| Compound | Space group | Method | Remark | Bulk modulus [GPa] |
|---|---|---|---|---|
| NaTlCdSe2 | C2/m | PET-OMAD-S (machine-learned potential) | - | 26 |
| triclinic Cs₂Cd₃Zr₂S₈ | P1̄, no. 2 | PBEsol | - | 17 |
| Ba3SiO5 | P-43m | rigid-ion Morse (force field) | - | 60 |
| tetragonal Mg₃Cu₂In | P4/mmm, no. 123 | PBEsol | - | 60 |
| orthorhombic ordered In₀.₄Ga₀.₄Al₀.₂Sb | Imm2, no. 44 | PET-OMAD-S (machine-learned potential) | - | 45 |
| orthorhombic ScWO₄ | Cmmm, no. 65 | MACE-MPA-0 (machine-learned potential) | doubtful: it relaxed to a cell whose proportions differ from the given one's by over 8% | 185 |
| trigonal PSeCl | P3m1, no. 156 | rVV10 | - | 36 |
| Ti3Ru | Immm | PBEsol | - | 158 |
| orthorhombic LaCuHfS₄ | Imma, no. 74 | PBEsol | - | 61 |
| CdSnSTe | Pmm2 | PET-OMAD-S (machine-learned potential) | - | 33 |
| rhombohedral MgLu₂HfO₆ | R3̄, no. 148 | PET-OMAD-S+D3(BJ) (machine-learned potential) | - | 152 |
| tetragonal ordered GaAs₀.₂Sb₀.₈ | I4̄m2, no. 119 | PET-OMAD-S (machine-learned potential) | - | 51 |